Calculations on magnesium tungsten carbide (MgWC2) (I-42d, tetragonal) with HSE yield a calculated band gap of 0.52 eV.
With Boltzmann transport with scattering in proportion to the density of states (r2SCAN's bands fitted to HSE06's, with spin-orbit coupling), we obtain for B2O3 (Pbcn, orthorhombic) (temperature: 300, bands: hse06, doping: 19) a Seebeck coefficient with 10¹⁹ electrons per cm³ at 300 K, with scattering in proportion to the density of states of -190 μV/K and a Seebeck coefficient with 10¹⁹ holes per cm³ at 300 K, with scattering in proportion to the density of states of 531 μV/K.
With r²SCAN, we obtain for the (100) surface of MnFeGe2 (P21) a surface energy of 1.09 J/m².
Calculations on potassium nickel cobalt oxide (KNi2CoO6) (C2/c, monoclinic) with r2SCAN+U yield a lattice thermal conductivity along a at 300 K by the Boltzmann equation in r2SCAN+U of 50.90 W/(m K), a lattice thermal conductivity along b at 300 K by the Boltzmann equation in r2SCAN+U of 57.05 W/(m K), a lattice thermal conductivity along c at 300 K by the Boltzmann equation in r2SCAN+U of 9.72 W/(m K), a lattice thermal conductivity in its best direction at 300 K by the Boltzmann equation in r2SCAN+U of 57.05 W/(m K), a free path beyond which half of the heat is carried at 300 K by the Boltzmann equation in r2SCAN+U of 42.0 nm and a mean lattice thermal conductivity with one isotope of each element at 300 K by the Boltzmann equation in r2SCAN+U of 39.05 W/(m K).
Calculations on NaBaH2F (Pnma, orthorhombic) with HSE yield a scattering efficiency of the strongest Raman line above 50 cm⁻¹ in HSE06 of 42.8 10⁻⁹ per cm and steradian, a scattering efficiency of all the Raman lines above 50 cm⁻¹, longitudinal ones aside, in HSE06 of 235.7 10⁻⁹ per cm and steradian, a share of the strongest Raman line in the spectrum's area, in HSE06 of 18 % and a highest vibration at Γ, without the longitudinal shift, in HSE06 of 911 cm⁻¹.
Calculations on aluminum hafnium nitride (AlHf7N8) (P3m1, trigonal) (compare: mixture) with LDA against the same mixture relaxed again yield an energy in LDA above the mixture of its competing phases of 101 meV per atom.
Calculations on indium tin iodide (InSnI3) (Pnma, orthorhombic) with r2SCAN+rVV10 yield a shear modulus of 8 GPa and a Young's modulus of 21 GPa.
With DD-r2SCANH with spin-orbit coupling, we obtain for Cs2HfO3 (Cmcm) a calculated band gap of 6.99 eV.
With r²SCAN, we obtain for Sr2Bi2ZnTi3O12 (P42cm, tetragonal) a volume of 13.3 Å³ per atom.
Calculations on NbOCl2 (C2) with r²SCAN yield an electronic permittivity by r2SCAN of 4.85.
With r²SCAN, we obtain for ordered W0.5Mo0.5 (1 1 2) (Cmmm, orthorhombic) a work function of 4.36 eV.
Calculations on InSnBi intermetallic (P63/mmc, hexagonal) with r2SCAN+rVV10 yield a bulk modulus of 52 GPa.
With phonons alone in r2SCAN, at 300 K, we obtain for NiGaSi (F-43m) (spin-orbit: if heavy) a phonon-limited resistivity at 300 K of 7.44 μΩ cm and a mean free path of electrons at 300 K in r2SCAN, with any correction for spin-orbit coupling of 12.5 nm.
Calculations on ScZrN (P-6m2) with phonons alone in r2SCAN, at 300 K yield a mean free path of electrons at 300 K in r2SCAN, with any correction for spin-orbit coupling of 10.0 nm and a phonon-limited resistivity at 300 K of 48.06 μΩ cm.
With r2SCAN+U, we obtain for Be4Ti5B8O26 (I-4) a shear modulus of 132 GPa and a Young's modulus of 333 GPa.
With GGA-PBEsol, we obtain for Ti2NbGeC (Cmcm, orthorhombic) a bulk modulus of 187 GPa.